SrCaW2O8 in I-4 by B3LYP (remark: doubtful: it includes the strain energy of another functional's geometry) → SrWO$_{4}$–CaWO$_{4}$ mixing energy (I41/a endmembers as reference) 7.871 meV atom⁻¹